Calculated properties

revTPSS run on Al2Ti in No. 194, in the ScAl2 lattice (remark: doubtful: the average over energy may be far from the value at the Fermi level itself, and can even change the other way) finished: DOS near E_F (about ±0.4 eV) = 0.567 states/eV per atom
r²SCAN run on As3P in No. 164 finished: DOS near E_F (about ±0.4 eV) = 0.127 states/eV per atom
LDA run on Mo5S2Se6Te2 in P3m1, on the lattice of Hf5S2Se6Te2 finished: DOS near E_F (about ±0.4 eV) = 1.157 states/eV per atom, spin polarization near the Fermi level = 2.00 %, maximum site-projected spin moment = 0.969 μ_B
HSEsol run on Nb4CuAg in P4mm finished: DOS near E_F (about ±0.4 eV) = 0.566 states/eV per atom, ΔE_mix vs. P4/nmm Nb2Cu and P4/nmm Nb2Ag = 5.465 meV per atom
r2SCAN+rVV10 run on PbSn2Ni3 in No. 155 finished: DOS near E_F (about ±0.4 eV) = 0.496 states/eV per atom
optB88-vdW run on VTi4ZrN6 in No. 156 finished: DOS near E_F (about ±0.4 eV) = 0.506 states/eV per atom
HSE run on Mo4CaBaO8 in No. 38, ε_[001] = +3.6%, uniaxial finished: DOS near E_F (about ±0.4 eV) = 0.181 states/eV per atom, strain energy per atom = 13.14 meV per atom, uniaxial stress (+ tensile, − compressive) = 10.08 GPa
r²SCAN run on Mo3TiZr2N6 in No. 149 finished: DOS near E_F (about ±0.4 eV) = 0.333 states/eV per atom